DFT results

Crystal & Symmetry & System & Theory & Remark & Equilibrium activation energy Q for diffusion via Ti vacancies in the Ti-rich limit, measured from its lowest-energy site [eV] & Activation energy for Ti-vacancy-mediated diffusion at equilibrium under B-rich conditions, referenced to the most stable site [eV] \\
\hline
TiB2 & P6/mmm & dissolved Cr, rich limits set by the pure elements or spontaneous vacancies, ignoring other compounds & PBEsol on r2SCAN geometries & the same calculation in r2SCAN missed its lab check; may not be converged with the cell's size; this route is in doubt & 11.06 & 7.67 \\